Relaxed structures from a DFT study of C on Si's site near the interface of nitrided SiO2 on 4H-SiC(11-20)

They can include metastable forms and reference structures, such as a clean host or a free molecule. Learned potentials proposed many of the starting structures, and made any amorphous part.

A periodic cell (C69H4N12O60Si106), relaxed in r2SCAN:
251
Lattice="10.6618 0 0 0 10.0772 0 0.2082 1.0451 27.3764" pbc="T T T"
Si 2.635 0.17 0.6
C 2.724 2.13 0.563
Si 0.949 2.88 0.638
Si 8.018 0.4 0.728
Si 9.951 5.385 0.682
Si 6.199 7.815 0.716
C 6.304 9.688 0.705
Si 6.268 2.852 0.784
Si 4.588 5.285 0.78
Si 0.936 7.841 0.773
N 7.853 2.15 0.911
N 0.876 4.643 0.855
N 6.212 4.605 0.901
N 4.624 7.037 0.91
N 10.01 7.135 0.903
N 1.006 9.604 0.853
C 0.042 2.126 2.135
C 8.934 4.666 2.126
C 3.619 9.658 2.13
Si 0.076 0.237 2.173
Si 5.377 0.262 2.203
C 5.348 2.145 2.248
Si 3.583 2.743 2.204
Si 8.912 2.776 2.178
C 3.583 4.641 2.222
Si 1.819 5.272 2.206
Si 7.165 5.283 2.202
C 1.874 7.152 2.223
C 7.205 7.17 2.159
Si 3.646 7.752 2.211
Si 8.98 7.798 2.185
C 8.963 9.699 2.159
Si 2.72 0.217 3.714
Si 8.07 0.246 3.737
C 2.694 2.116 3.73
Si 0.919 2.75 3.725
Si 9.821 5.281 3.729
Si 6.298 7.797 3.742
C 0.939 9.685 3.743
C 6.287 9.689 3.732
C 8.064 2.149 3.752
Si 6.271 2.765 3.767
C 0.935 4.643 3.751
C 6.285 4.659 3.764
Si 4.494 5.272 3.765
C 4.517 7.174 3.77
C 9.829 7.182 3.755
Si 0.957 7.792 3.758
Si 0.061 0.237 5.286
Si 5.395 0.236 5.276
C 0.05 2.131 5.279
C 5.382 2.132 5.293
Si 3.6 2.748 5.279
Si 8.939 2.759 5.292
C 3.604 4.638 5.294
C 8.939 4.649 5.277
Si 1.826 5.27 5.289
Si 7.164 5.281 5.297
C 1.841 7.168 5.293
C 7.174 7.175 5.291
Si 3.62 7.794 5.295
Si 8.949 7.798 5.293
C 3.614 9.684 5.268
C 8.945 9.686 5.28
C 2.717 2.13 6.824
C 8.049 2.134 6.83
Si 0.941 2.754 6.821
Si 6.271 2.759 6.829
C 0.941 4.642 6.827
C 6.274 4.648 6.834
Si 4.495 5.274 6.83
Si 9.829 5.276 6.821
C 4.502 7.17 6.835
C 9.834 7.171 6.83
Si 0.948 7.794 6.827
Si 6.279 7.795 6.833
C 0.947 9.683 6.83
C 6.278 9.684 6.817
Si 2.722 10.314 6.817
Si 8.056 10.316 6.82
C 5.381 2.136 8.36
C 10.716 2.129 8.363
Si 3.604 2.756 8.369
Si 8.939 2.753 8.369
C 3.605 4.645 8.365
C 8.94 4.641 8.362
Si 1.828 5.274 8.364
Si 7.165 5.274 8.371
C 1.832 7.17 8.361
C 7.173 7.168 8.382
Si 3.61 7.797 8.368
Si 8.947 7.793 8.368
C 3.61 9.686 8.361
C 8.947 9.681 8.359
Si 5.387 10.318 8.35
Si 10.722 10.312 8.374
C 2.714 2.132 9.919
C 8.045 2.128 9.908
Si 0.933 2.751 9.909
Si 6.269 2.752 9.899
C 0.938 4.64 9.902
C 6.274 4.65 9.909
Si 4.499 5.278 9.897
Si 9.82 5.267 9.906
C 4.51 7.174 9.896
C 9.822 7.162 9.911
Si 0.957 7.789 9.905
Si 6.276 7.803 9.917
C 0.95 9.679 9.926
C 6.281 9.683 9.872
Si 2.726 10.311 9.912
Si 8.059 10.311 9.896
C 5.39 2.11 11.429
C 10.703 2.127 11.446
C 8.914 4.642 11.449
C 3.629 4.656 11.439
Si 1.843 5.262 11.432
C 1.879 7.17 11.419
C 8.95 9.684 11.431
Si 5.41 10.269 11.418
Si 8.913 2.736 11.462
Si 3.601 2.753 11.463
Si 7.133 5.296 11.461
C 7.091 7.235 11.547
Si 3.678 7.798 11.454
Si 8.946 7.799 11.453
C 3.614 9.688 11.454
Si 10.723 10.304 11.478
C 6.341 7.77 12.898
C 6.309 9.481 12.924
C 2.671 2.134 13.045
C 8.002 2.084 13.029
Si 0.892 2.717 13.017
Si 6.253 2.739 12.975
C 0.938 4.62 12.978
C 6.261 4.622 13.004
Si 4.521 5.301 12.988
Si 9.847 5.282 12.956
C 4.771 7.222 12.991
C 9.907 7.169 12.965
Si 1.028 7.787 12.973
Si 8.055 10.247 12.988
Si 2.718 10.326 13.011
C 0.959 9.673 13.084
N 7.211 7.207 14.072
N 5.243 2.075 14.239
N 2.132 7.089 14.175
N 10.56 2.005 14.325
N 3.522 4.617 14.303
N 9.003 9.58 14.33
Si 5.378 10.369 14.346
Si 1.907 5.373 14.399
Si 7.195 5.434 14.398
Si 8.856 7.834 14.37
Si 8.965 2.759 14.524
Si 3.672 2.852 14.461
C 8.96 4.676 14.518
Si 3.708 7.811 14.451
C 3.672 9.664 14.476
Si 10.59 10.325 14.56
H 3.178 10 15.397
O 6.379 10.069 15.567
O 0.882 5.251 15.693
O 9.458 7.104 15.721
H 8.389 2.275 15.798
O 6.454 5.04 15.78
Si 9.923 5.52 15.886
O 4.245 7.319 15.904
O 3.173 2.522 15.994
O 0.429 9.887 16.078
O 4.167 4.694 17.119
Si 5.748 5.078 17.214
Si 6.413 10.013 17.152
Si 3.355 3.328 17.408
O 9.531 5.069 17.392
Si 4.655 7.606 17.437
O 5.149 9.132 17.631
O 7.79 9.34 17.592
O 6.425 1.42 17.736
Si 0.532 9.978 17.711
O 5.843 6.572 17.812
O 0.388 1.453 18.109
O 1.913 3.577 18.065
O 6.439 4 18.191
O 1.961 9.455 18.262
O 3.418 7.349 18.444
O 4.244 2.519 18.505
O 10.092 9.145 18.577
Si 5.857 2.575 18.682
Si 0.947 2.669 18.996
Si 9.87 5.032 18.97
Si 8.537 9.283 19.015
O 0.431 6.053 19.301
Si 2.744 8.518 19.332
O 10.324 3.548 19.422
O 7.889 8.028 19.798
O 8.616 5.495 19.899
O 8.282 10.593 19.944
O 3.946 9.314 20.058
O 6.341 2.347 20.191
O 1.807 2.163 20.265
O 1.785 7.914 20.491
Si 0.66 6.79 20.73
Si 8.433 6.865 20.766
Si 7.218 1.218 20.951
O 9.901 7.403 21.227
O 6.146 10.168 21.44
Si 4.564 9.79 21.467
Si 2.347 1.839 21.74
O 3.744 1.05 21.828
O 1.038 5.713 21.887
O 7.467 6.627 22.03
O 8.059 1.969 22.118
O 1.177 0.973 22.465
O 4.314 8.599 22.533
O 2.644 3.171 22.618
O 9.688 4.118 22.643
O 7.007 4.223 22.941
Si 8.331 3.282 23.037
Si 0.187 5.161 23.156
Si 6.843 5.801 23.291
O 5.306 6.314 23.551
Si 4.946 7.892 23.837
O 10.182 6.372 23.967
O 6.4 8.537 24.057
Si 1.024 10.846 24.063
Si 2.318 3.397 24.188
O 1.213 4.556 24.24
O 10.136 10.722 24.433
O 1.912 9.591 24.521
O 8.59 2.792 24.568
O 7.694 5.99 24.667
O 1.647 2.065 24.812
O 7.563 10.528 25.02
O 3.605 3.744 25.086
Si 9.103 6.663 25.113
O 4.011 8.228 25.13
O 8.893 8.264 25.053
Si 8.899 1.337 25.194
Si 7.436 8.938 25.202
Si 2.852 9.175 25.768
Si 4.045 3.992 26.618
O 9.542 6.124 26.577
O 6.91 8.399 26.626
O 3.395 10.493 26.614
O 9.176 1.32 26.781
O 5.598 3.473 26.831
H 0.413 3.615 26.78
O 4.114 5.62 26.846
O 1.89 8.37 26.794
H 5.973 11.079 27.19

A periodic cell (C69H4N12O60Si106, charge +1, net moment 1 μB), relaxed in r2SCAN:
251
Lattice="10.6618 0 0 0 10.0772 0 0.2082 1.0451 27.3764" pbc="T T T"
Si 2.631 0.171 0.596
C 2.721 2.13 0.563
Si 0.946 2.879 0.633
Si 8.015 0.399 0.723
Si 9.947 5.385 0.68
Si 6.194 7.815 0.713
C 6.301 9.688 0.704
Si 6.265 2.852 0.781
Si 4.585 5.285 0.777
Si 0.932 7.841 0.769
N 7.85 2.149 0.912
N 0.872 4.641 0.855
N 6.208 4.604 0.903
N 4.621 7.036 0.913
N 10.006 7.134 0.905
N 1.002 9.604 0.854
C 0.038 2.126 2.134
C 8.93 4.666 2.127
C 3.615 9.657 2.13
Si 0.071 0.237 2.168
Si 5.372 0.262 2.198
C 5.344 2.145 2.248
Si 3.579 2.742 2.2
Si 8.909 2.775 2.173
C 3.579 4.639 2.223
Si 1.816 5.271 2.201
Si 7.161 5.283 2.199
C 1.869 7.152 2.223
C 7.2 7.17 2.161
Si 3.641 7.751 2.208
Si 8.975 7.797 2.181
C 8.959 9.698 2.159
Si 2.716 0.215 3.708
Si 8.066 0.245 3.73
C 2.691 2.115 3.729
Si 0.915 2.749 3.719
Si 9.817 5.28 3.724
Si 6.293 7.796 3.738
C 0.935 9.683 3.743
C 6.283 9.687 3.732
C 8.06 2.147 3.752
Si 6.268 2.764 3.762
C 0.93 4.641 3.751
C 6.28 4.658 3.766
Si 4.489 5.271 3.761
C 4.512 7.172 3.772
C 9.824 7.18 3.756
Si 0.952 7.79 3.753
Si 0.057 0.235 5.278
Si 5.391 0.235 5.268
C 0.047 2.129 5.278
C 5.378 2.131 5.294
Si 3.596 2.746 5.272
Si 8.935 2.758 5.285
C 3.599 4.636 5.295
C 8.933 4.647 5.278
Si 1.821 5.268 5.282
Si 7.159 5.279 5.293
C 1.835 7.165 5.293
C 7.168 7.174 5.294
Si 3.614 7.792 5.29
Si 8.943 7.797 5.286
C 3.611 9.681 5.268
C 8.942 9.685 5.28
C 2.714 2.127 6.824
C 8.044 2.132 6.831
Si 0.937 2.751 6.812
Si 6.267 2.759 6.823
C 0.935 4.639 6.827
C 6.268 4.647 6.838
Si 4.489 5.27 6.825
Si 9.824 5.274 6.814
C 4.496 7.166 6.837
C 9.827 7.169 6.831
Si 0.943 7.791 6.819
Si 6.271 7.795 6.827
C 0.945 9.679 6.829
C 6.275 9.683 6.816
Si 2.719 10.31 6.809
Si 8.052 10.316 6.811
Si 5.384 10.32 8.339
C 5.379 2.138 8.365
C 10.711 2.125 8.361
Si 3.599 2.751 8.363
Si 8.935 2.752 8.36
C 3.598 4.64 8.368
C 8.93 4.64 8.362
Si 1.821 5.268 8.357
Si 7.157 5.274 8.367
C 1.827 7.164 8.36
C 7.161 7.168 8.391
Si 3.606 7.79 8.362
Si 8.934 7.795 8.353
C 3.611 9.679 8.36
C 8.945 9.681 8.358
Si 10.722 10.311 8.364
C 2.709 2.115 9.914
C 8.045 2.131 9.911
Si 0.93 2.743 9.898
Si 6.267 2.749 9.9
C 0.925 4.632 9.898
C 6.269 4.66 9.921
Si 4.485 5.265 9.9
Si 9.811 5.26 9.895
C 4.499 7.163 9.914
C 9.812 7.158 9.897
Si 0.945 7.787 9.888
Si 6.258 7.817 9.908
C 0.952 9.674 9.924
C 6.285 9.685 9.865
Si 2.73 10.302 9.902
Si 8.064 10.316 9.884
C 5.392 2.095 11.436
C 10.704 2.127 11.445
C 3.603 4.612 11.427
Si 1.823 5.244 11.423
C 1.826 7.157 11.41
Si 3.608 7.782 11.439
Si 9.009 7.819 11.435
C 8.963 9.691 11.431
Si 5.42 10.252 11.403
Si 3.59 2.723 11.455
Si 8.917 2.741 11.454
C 8.907 4.648 11.455
Si 7.129 5.285 11.471
C 3.622 9.67 11.459
Si 10.742 10.31 11.471
C 7.098 7.26 11.56
C 6.751 7.924 12.865
C 6.38 9.452 12.911
C 2.669 2.11 13.046
C 8.01 2.105 13.034
Si 0.895 2.713 13.012
Si 6.245 2.731 12.981
C 0.926 4.612 12.977
C 6.228 4.64 13.01
Si 4.432 5.232 12.996
Si 9.844 5.278 12.957
C 4.352 7.08 13.014
C 9.895 7.173 12.966
Si 1.012 7.783 12.977
Si 2.726 10.309 13.01
Si 8.119 10.289 12.993
C 0.965 9.67 13.086
N 7.284 7.285 14.013
N 5.25 2.034 14.241
N 2.025 7.078 14.247
N 10.569 2.023 14.33
N 3.477 4.557 14.324
N 9.041 9.611 14.342
Si 1.871 5.333 14.421
Si 7.205 5.442 14.372
Si 8.946 7.879 14.412
Si 5.403 10.327 14.362
Si 3.657 2.798 14.481
Si 8.973 2.771 14.535
C 8.952 4.692 14.522
Si 3.6 7.801 14.531
C 3.678 9.649 14.481
Si 10.632 10.352 14.581
H 3.224 10.043 15.401
O 6.397 10.001 15.571
O 0.859 5.186 15.714
O 9.5 7.114 15.743
H 8.391 2.287 15.805
O 6.452 5.211 15.767
Si 9.916 5.511 15.918
O 4.192 7.306 15.95
O 3.187 2.465 16.016
O 0.46 9.899 16.086
O 4.179 4.669 17.076
Si 5.743 5.098 17.207
Si 6.41 9.987 17.166
Si 3.369 3.31 17.417
O 9.505 5.077 17.413
Si 4.617 7.604 17.486
O 5.13 9.128 17.636
O 7.785 9.316 17.605
O 6.42 1.41 17.699
Si 0.539 9.992 17.732
O 5.8 6.568 17.863
O 0.378 1.469 18.107
O 1.927 3.572 18.062
O 6.474 3.985 18.107
O 1.966 9.479 18.284
O 4.273 2.533 18.519
O 3.379 7.353 18.481
O 10.093 9.144 18.567
Si 5.89 2.578 18.657
Si 0.953 2.676 19.004
Si 9.863 5.043 18.997
Si 8.542 9.275 19.029
O 0.417 6.075 19.312
O 10.334 3.56 19.426
Si 2.727 8.537 19.37
O 7.888 8.023 19.805
O 8.605 5.493 19.918
O 8.297 10.593 19.942
O 3.946 9.322 20.07
O 6.396 2.37 20.157
O 1.814 2.159 20.262
O 1.759 7.943 20.519
Si 0.647 6.803 20.752
Si 8.421 6.865 20.788
Si 7.236 1.23 20.948
O 9.886 7.408 21.247
O 6.15 10.192 21.424
Si 4.571 9.806 21.478
Si 2.348 1.845 21.745
O 3.752 1.067 21.831
O 1.033 5.717 21.893
O 7.448 6.63 22.041
O 8.068 1.977 22.119
O 1.181 0.971 22.462
O 4.322 8.614 22.539
O 2.632 3.183 22.616
O 9.687 4.123 22.646
O 7.002 4.223 22.947
Si 8.331 3.288 23.045
Si 0.184 5.164 23.166
Si 6.831 5.799 23.304
O 5.296 6.315 23.561
Si 4.945 7.895 23.843
O 10.176 6.374 23.972
O 6.402 8.537 24.059
Si 1.022 10.846 24.061
Si 2.314 3.4 24.189
O 1.21 4.56 24.25
O 10.133 10.723 24.428
O 1.908 9.591 24.521
O 8.589 2.794 24.573
O 7.687 5.99 24.675
O 1.644 2.065 24.81
O 7.561 10.53 25.025
O 3.604 3.742 25.084
Si 9.097 6.665 25.117
O 4.011 8.231 25.135
O 8.892 8.266 25.06
Si 8.898 1.337 25.193
Si 7.436 8.94 25.204
Si 2.848 9.176 25.766
Si 4.043 3.992 26.614
O 9.536 6.121 26.581
O 6.907 8.397 26.628
O 3.391 10.493 26.615
O 9.177 1.319 26.782
O 5.595 3.472 26.832
H 0.407 3.613 26.779
O 4.11 5.62 26.846
O 1.888 8.37 26.794
H 5.969 11.078 27.189

A periodic cell (C69H4N12O60Si106, charge +1, net moment 1 μB), relaxed in r2SCAN:
251
Lattice="10.6618 0 0 0 10.0772 0 0.2082 1.0451 27.3764" pbc="T T T"
Si 2.634 0.154 0.606
C 2.724 2.11 0.57
Si 0.949 2.856 0.639
Si 8.023 0.376 0.731
Si 9.953 5.364 0.681
Si 6.2 7.792 0.72
C 6.308 9.664 0.714
Si 6.268 2.827 0.785
Si 4.59 5.262 0.781
Si 0.937 7.821 0.772
N 7.854 2.125 0.917
N 0.876 4.618 0.857
N 6.213 4.579 0.904
N 4.627 7.012 0.918
N 10.013 7.113 0.911
N 1.008 9.583 0.864
C 0.043 2.1 2.14
C 8.936 4.64 2.127
C 3.621 9.631 2.137
Si 0.076 0.212 2.178
Si 5.379 0.235 2.209
Si 3.584 2.717 2.205
Si 8.914 2.75 2.178
C 3.584 4.614 2.225
Si 1.821 5.245 2.203
Si 7.167 5.255 2.2
C 1.876 7.126 2.224
C 7.206 7.143 2.166
Si 3.647 7.725 2.213
Si 8.981 7.771 2.188
C 8.965 9.672 2.167
C 5.349 2.118 2.253
Si 2.723 0.186 3.716
Si 8.072 0.216 3.739
C 2.696 2.085 3.734
Si 0.921 2.72 3.724
Si 9.823 5.251 3.725
Si 6.299 7.765 3.746
C 6.289 9.657 3.744
C 8.066 2.118 3.756
Si 6.273 2.734 3.766
C 0.936 4.613 3.752
C 6.286 4.628 3.764
Si 4.495 5.241 3.763
C 4.518 7.142 3.777
C 9.831 7.152 3.761
Si 0.959 7.762 3.758
C 0.942 9.654 3.751
Si 0.064 0.204 5.288
C 0.053 2.098 5.282
C 5.384 2.094 5.297
Si 3.602 2.712 5.277
Si 8.942 2.726 5.288
C 3.604 4.603 5.294
C 8.94 4.615 5.276
Si 1.827 5.237 5.284
Si 7.165 5.244 5.29
C 1.842 7.135 5.298
C 7.175 7.139 5.303
Si 3.622 7.759 5.297
Si 8.95 7.765 5.294
C 3.618 9.647 5.278
C 8.948 9.653 5.288
Si 5.398 10.276 5.283
C 2.719 2.09 6.828
C 8.051 2.097 6.833
Si 0.944 2.719 6.816
Si 6.273 2.715 6.825
C 0.941 4.607 6.826
C 6.272 4.605 6.826
Si 4.495 5.232 6.823
Si 9.83 5.242 6.811
C 4.504 7.129 6.844
C 9.834 7.137 6.837
Si 0.95 7.759 6.827
Si 6.28 7.753 6.842
C 0.952 9.647 6.839
C 6.285 9.64 6.836
Si 2.727 10.275 6.821
Si 8.061 10.28 6.823
C 5.382 2.073 8.361
C 10.719 2.095 8.366
Si 3.607 2.708 8.365
Si 8.943 2.719 8.36
C 3.6 4.598 8.359
C 8.938 4.607 8.354
Si 1.827 5.238 8.354
Si 7.162 5.224 8.351
C 1.833 7.134 8.369
C 7.173 7.119 8.407
Si 3.612 7.751 8.37
Si 8.946 7.76 8.367
C 3.617 9.638 8.376
C 8.952 9.647 8.369
Si 0.069 10.28 8.376
Si 5.393 10.259 8.366
C 2.719 2.084 9.922
C 8.053 2.097 9.91
Si 0.941 2.72 9.899
Si 6.266 2.679 9.887
C 0.931 4.613 9.894
C 6.253 4.566 9.868
Si 4.486 5.22 9.885
Si 9.821 5.248 9.88
C 4.507 7.117 9.911
C 9.825 7.144 9.917
Si 6.272 7.73 9.948
Si 0.96 7.765 9.905
C 6.302 9.615 9.918
C 0.962 9.65 9.94
Si 2.744 10.265 9.921
Si 8.072 10.282 9.9
C 5.389 2.032 11.434
C 10.719 2.113 11.449
Si 8.947 2.747 11.433
C 3.586 4.6 11.417
C 8.929 4.623 11.421
Si 1.815 5.244 11.42
Si 7.131 5.153 11.384
C 1.863 7.152 11.438
Si 8.934 7.774 11.444
Si 3.595 2.702 11.46
Si 3.687 7.74 11.467
C 3.642 9.631 11.487
C 8.951 9.679 11.451
Si 5.429 10.209 11.452
Si 10.746 10.294 11.48
C 7.118 7.036 11.552
C 6.179 4.509 12.905
Si 9.81 5.307 12.941
C 8.048 2.193 13.012
Si 0.902 2.745 13.009
Si 6.241 2.692 12.953
C 0.904 4.645 12.974
Si 4.437 5.206 12.963
C 4.784 7.08 13.015
C 6.397 7.184 13.014
C 9.852 7.212 12.988
Si 1.026 7.816 12.992
Si 2.747 10.313 13.024
Si 8.171 10.441 12.988
C 2.677 2.124 13.056
C 0.981 9.698 13.106
C 6.457 9.686 13.084
N 6.959 8.378 13.527
Si 7.068 5.393 14.219
N 2.144 7.12 14.176
N 5.245 2.134 14.284
N 3.443 4.608 14.313
Si 8.815 8.1 14.283
N 9.077 9.783 14.345
N 10.596 2.101 14.352
Si 1.838 5.419 14.405
Si 8.978 2.836 14.524
Si 3.638 2.861 14.491
C 8.872 4.749 14.472
Si 3.747 7.785 14.458
C 3.727 9.654 14.475
Si 5.389 10.479 14.46
Si 10.675 10.431 14.601
H 3.212 9.944 15.403
O 0.711 5.447 15.632
O 9.103 7.233 15.639
O 6.36 5.281 15.661
O 6.379 10.107 15.655
H 8.39 2.344 15.787
Si 9.744 5.68 15.841
O 4.264 7.334 15.922
O 3.18 2.512 16.029
O 0.487 9.933 16.098
O 4.157 4.727 17.056
Si 5.73 5.136 17.139
Si 6.395 10.021 17.243
Si 3.355 3.373 17.423
O 9.408 5.277 17.363
Si 4.628 7.616 17.474
O 7.782 9.357 17.644
O 5.122 9.137 17.667
Si 0.553 10.035 17.744
O 6.384 1.421 17.816
O 5.819 6.583 17.844
O 1.903 3.648 18.042
O 6.479 4.008 18.008
O 0.395 1.516 18.089
O 1.97 9.508 18.306
O 3.364 7.356 18.435
O 4.258 2.634 18.552
O 10.096 9.207 18.587
Si 5.878 2.66 18.682
Si 9.803 5.14 18.934
Si 0.905 2.76 18.97
Si 8.549 9.352 19.061
O 10.247 3.629 19.29
O 0.391 6.115 19.291
Si 2.734 8.529 19.358
O 8.57 5.574 19.894
O 7.892 8.121 19.868
O 8.3 10.69 19.943
O 3.969 9.282 20.059
O 6.418 2.509 20.18
O 1.719 2.286 20.275
O 1.774 7.931 20.512
Si 0.643 6.811 20.744
Si 8.419 6.924 20.804
Si 7.227 1.32 20.944
O 9.897 7.433 21.257
Si 4.561 9.852 21.446
O 6.128 10.279 21.381
O 3.708 1.11 21.716
Si 2.308 1.896 21.719
O 1.021 5.713 21.878
O 8.055 2.012 22.148
O 7.455 6.664 22.057
O 1.172 0.995 22.453
O 2.633 3.201 22.623
O 4.332 8.697 22.552
O 9.683 4.138 22.667
O 6.998 4.257 22.97
Si 8.322 3.318 23.077
Si 0.184 5.182 23.169
Si 6.827 5.835 23.314
O 5.29 6.358 23.546
Si 4.948 7.94 23.836
O 10.176 6.396 23.97
O 6.412 8.562 24.06
Si 1.01 10.865 24.051
Si 2.309 3.414 24.195
O 1.218 4.588 24.252
O 10.119 10.745 24.413
O 1.894 9.609 24.519
O 8.579 2.815 24.603
O 7.682 6.025 24.686
O 1.625 2.083 24.806
O 7.556 10.544 25.048
O 3.604 3.733 25.09
Si 9.102 6.683 25.123
O 4.006 8.251 25.126
O 8.903 8.286 25.075
Si 8.896 1.351 25.205
Si 7.441 8.952 25.215
Si 2.837 9.184 25.76
Si 4.046 3.972 26.621
O 9.544 6.117 26.577
O 6.907 8.386 26.628
O 3.388 10.492 26.615
O 9.191 1.306 26.792
O 5.596 3.448 26.836
H 0.41 3.59 26.784
O 1.887 8.364 26.788
O 4.114 5.6 26.85
H 5.974 11.056 27.201
